Computed values

Ag substituting for one Si atom at a depth of 2.3 Å in Mo/Si-terminated tetragonal MoSi2(110) was studied in RPBE on rescaled rev-vdW-DF2 geometries (remark: the same calculation in rev-vdW-DF2 missed its lab check on pure metals), where its substitution energy E_sub (Ag on the Si site, elemental solid reference states) equals 3.15 eV.

Within rev-vdW-DF2, substitutional In replacing one N atom at a depth of 0.8 Å beneath the N-terminated ε-TaN(10-11) surface (In shifts off the site during geometry optimization) (remark: this method missed its lab check on pure metals) is found to have a substitution energy of In for N, In from gaseous InH3 minus 3/2 H2, N returned to gaseous NH3 minus 3/2 H2 of -0.55 eV.

Within rev-vdW-DF2, Ni in place of one Si atom 5.4 Å below the Si-terminated C49-TiSi2(021) surface (axes a < c < b) (remark: this method missed its lab check on pure metals; the real surface would probably be partly covered by its own adatoms; not fully relaxed) is found to have a ΔE_subst with ferromagnetic Ni(s) as source and Si(s) as sink of 0.55 eV.

Within RPBE on r2SCAN geometries, Re_Ti in a-Ti35Al15N50 (sample mean, one value per site) (remark: not checked against measurements; a learned potential made the glass) is found to have a substitutional defect formation energy (bulk Re and bulk Ti reservoirs) of 3.21 eV.

Within RPBE on rescaled rev-vdW-DF2 geometries, Ir in place of one Co atom 3.0 Å below the Co/Si-terminated CoSi(100) surface (remark: the same calculation in rev-vdW-DF2 missed its lab check on pure metals; the clean slab may be magnetic) is found to have an Ir_Co defect formation energy (μ_Ir from solid Ir, μ_Co from ferromagnetic bulk Co) of 0.09 eV.

Within r2SCAN+rVV10 on rescaled rev-vdW-DF2 geometries, a single S_Ti substitution 0.2 Å below the (100) surface of TiN (S shifts off the site during geometry optimization) (remark: the same calculation in rev-vdW-DF2 missed its lab check on pure metals; run without spin, though it may be magnetic; metastable, as the impurity lies over 1 eV lower away from the site) is found to have a S_Ti defect formation energy with chemical potentials from gas-phase H2S minus H2 for S and the elemental solid for Ti of 4.91 eV and an energy of segregation from the corresponding site 4.2 Å deep to this site (negative if favorable) of -2.88 eV.

Within RPBE on rescaled rev-vdW-DF2 geometries, substitutional Sn at the Zr site 4.3 Å below the Si-terminated ZrSi2(021) surface (b > a > c) (remark: the same calculation in rev-vdW-DF2 missed its lab check on pure metals) is found to have a formation energy of substitutional Sn on the Zr site (relative to bulk solid α-Sn and Zr) of 5.11 eV.

Within r2SCAN+rVV10 on rescaled rev-vdW-DF2 geometries, Ni/Si-terminated NiSi(010) with one Ni atom 5.0 Å below the surface replaced by Sb (cell edges b₀ < a₀ < c₀) (remark: the same calculation in rev-vdW-DF2 missed its lab check on pure metals) is found to have a substitution energy of Sb for Ni (Sb referenced to gas-phase SbH3 minus 3/2 H2, Ni to ferromagnetic bulk Ni) of 3.45 eV.

Within PBEsol on r2SCAN geometries, K_W in a-W64B20N16 (sample mean, one value per site) (remark: not checked against measurements; a learned potential made the glass) is found to have a substitutional defect formation energy (bulk K and bulk W reservoirs) of 4.92 eV.

Si/Ti-terminated TiSi(210) with one Si atom 5.0 Å below the surface replaced by Ag (lattice constants b < c < a) was studied in BEEF-vdW on rescaled rev-vdW-DF2 geometries (remark: the same calculation in rev-vdW-DF2 missed its lab check on pure metals), where its substitution energy E_sub (Ag on the Si site, elemental solid reference states) equals 2.73 eV.

Within BEEF-vdW on rescaled rev-vdW-DF2 geometries, Zr in place of one Si atom 2.6 Å below the Si/Ti-terminated Ti5Si3(0001) surface (remark: the same calculation in rev-vdW-DF2 missed its lab check on pure metals) is found to have a substitution energy E_sub (Zr on the Si site, elemental solid reference states) of 3.60 eV and an energy of segregation from the corresponding site 5.1 Å deep to this site (negative if favorable) of -0.33 eV.

Within PBEsol on r2SCAN geometries, Na on Zr's site in amorphous Cu50Zr50 (mean over sites) (remark: not checked against measurements; a learned potential made the glass; only 1 site gave a value) is found to have a substitutional defect formation energy (bulk Na and bulk Zr reservoirs) of 1.72 eV.

Within rev-vdW-DF2, the Ru(10-11) slab with a single Ag-for-Ru substitution at 2.3 Å depth (remark: this method missed its lab check on pure metals) is found to have a substitution energy E_sub (Ag on the Ru site, elemental solid reference states) of 2.16 eV and an energy of segregation from the corresponding site 4.4 Å deep to this site (negative if favorable) of 0.39 eV.

Bi_Ru in a-Ru70Ta30 (sample mean, one value per site) was studied in PBEsol on r2SCAN geometries (remark: not checked against measurements; a learned potential made the glass), where its substitutional defect formation energy (bulk Bi and bulk Ru reservoirs) equals 1.85 eV.

Within rev-vdW-DF2, Si substituting for one Ni atom 3.4 Å beneath the (100) surface of ferromagnetic Ni (remark: this method missed its lab check on pure metals) is found to have a Si_Ni defect formation energy (μ_Si from solid Si, μ_Ni from ferromagnetic bulk Ni) of -1.57 eV and an energy of segregation from the corresponding site 5.2 Å deep to this site (negative if favorable) of 0.03 eV.

Within PBEsol on r2SCAN geometries, Ga_Nb in a-Ni60Nb40 (sample mean, one value per site) (remark: not checked against measurements; a learned potential made the glass; only 2 sites gave a value) is found to have a substitutional defect formation energy (bulk Ga and bulk Nb reservoirs) of -0.29 eV.

Within PBEsol on r2SCAN geometries, Ta_W in a-W39Si23N38 (sample mean, one value per site) (remark: not checked against measurements; a learned potential made the glass) is found to have a substitutional defect formation energy (bulk Ta and bulk W reservoirs) of -1.14 eV.

Si on W's site in amorphous W50Si20N30 (mean over sites) was studied in RPBE on r2SCAN geometries (remark: not checked against measurements; a learned potential made the glass), where its substitutional defect formation energy (bulk Si and bulk W reservoirs) equals 0.34 eV.

Within RPBE on r2SCAN geometries, Pd_Zr in a-Zr41Si11N48 (sample mean, one value per site) (remark: not checked against measurements; a learned potential made the glass) is found to have a substitutional defect formation energy (bulk Pd and bulk Zr reservoirs) of 2.76 eV.

Pd_Ta in a-Ta50N32O18 (sample mean, one value per site) was studied in PBEsol on r2SCAN geometries (remark: not checked against measurements; a learned potential made the glass), where its substitutional defect formation energy (bulk Pd and bulk Ta reservoirs) equals 0.98 eV.

the Al-terminated θ-CuAl2(001) slab with one Ir-for-Al substitution in its top atomic layer (Ir shifts off the site during geometry optimization) was studied in BEEF-vdW on rescaled rev-vdW-DF2 geometries (remark: the same calculation in rev-vdW-DF2 missed its lab check on pure metals; run without spin, though it may be magnetic), where its substitution energy E_sub (Ir on the Al site, elemental solid reference states) equals -0.72 eV and its energy of segregation from the corresponding site 4.7 Å deep to this site (negative if favorable) equals -0.08 eV.

Within r2SCAN, Y_Ni in a-Ni50Zr50 (sample mean, one value per site) (remark: not checked against measurements; a learned potential made the glass; only 2 sites gave a value) is found to have a substitutional defect formation energy (bulk Y and bulk Ni reservoirs) of 2.41 eV.

Within r2SCAN, In_Nb in a-Ni60Nb40 (sample mean, one value per site) (remark: not checked against measurements; a learned potential made the glass; only 2 sites gave a value) is found to have a substitutional defect formation energy (bulk In and bulk Nb reservoirs) of 0.16 eV.

Within RPBE on rescaled rev-vdW-DF2 geometries, ruthenium replacing one aluminum atom 2.1 Å beneath the RuAl(110) surface terminated by aluminum and ruthenium (remark: the same calculation in rev-vdW-DF2 missed its lab check on pure metals; magnetic, but relaxed without spin) is found to have a substitution energy E_sub (Ru on the Al site, elemental solid reference states) of 2.12 eV.

Pd in place of one Rh atom 2.3 Å below the Al/Rh-terminated RhAl(110) surface was studied in BEEF-vdW on rescaled rev-vdW-DF2 geometries (remark: the same calculation in rev-vdW-DF2 missed its lab check on pure metals), where its substitution energy E_sub (Pd on the Rh site, elemental solid reference states) equals 0.43 eV and its energy of segregation from the corresponding site 4.3 Å deep to this site (negative if favorable) equals -0.23 eV.

Within BEEF-vdW on rescaled rev-vdW-DF2 geometries, the Ta(110) slab with a single Nb-for-Ta substitution at 2.2 Å depth (remark: the same calculation in rev-vdW-DF2 missed its lab check on pure metals) is found to have a substitution energy E_sub (Nb on the Ta site, elemental solid reference states) of 0.01 eV and an energy of segregation from the corresponding site 4.6 Å deep to this site (negative if favorable) of 0.01 eV.

Within PBEsol on r2SCAN geometries, Pd_Zr in a-Ru50Zr50 (sample mean, one value per site) (remark: not checked against measurements; a learned potential made the glass; only 1 site gave a value) is found to have a substitutional defect formation energy (bulk Pd and bulk Zr reservoirs) of 0.98 eV.

Rh in place of one Al atom 4.0 Å below the Al-terminated Al3Ti(110) surface (Rh relaxes off the site) was studied in r2SCAN+rVV10 on rescaled rev-vdW-DF2 geometries (remark: the same calculation in rev-vdW-DF2 missed its lab check on pure metals), where its substitution energy E_sub (Rh on the Al site, elemental solid reference states) equals 0.48 eV.

Within rev-vdW-DF2, substitutional Ru at the Ni site 1.4 Å below the Al-terminated NiAl(100) surface (remark: this method missed its lab check on pure metals; the clean slab may be magnetic) is found to have a Ru_Ni defect formation energy (μ_Ru from solid Ru, μ_Ni from ferromagnetic bulk Ni) of -0.21 eV.

Ir occupying a single Si vacancy 3.5 Å below the δ-Ni2Si(100) surface with Ni termination (cell edges b₀ < a₀ < c₀) was studied in r2SCAN+rVV10 on rescaled rev-vdW-DF2 geometries (remark: the same calculation in rev-vdW-DF2 missed its lab check on pure metals; the clean slab may be magnetic), where its substitution energy E_sub (Ir on the Si site, elemental solid reference states) equals 2.99 eV.

Within r2SCAN, Li on Ru's site in amorphous Ru50Ti50 (mean over sites) (remark: not checked against measurements; a learned potential made the glass) is found to have a substitutional defect formation energy (bulk Li and bulk Ru reservoirs) of 1.01 eV.

Within r2SCAN, P_Ru in a-Ru50Ta50 (sample mean, one value per site) (remark: not checked against measurements; a learned potential made the glass; only 2 sites gave a value) is found to have a substitutional defect formation energy (bulk P and bulk Ru reservoirs) of -1.10 eV.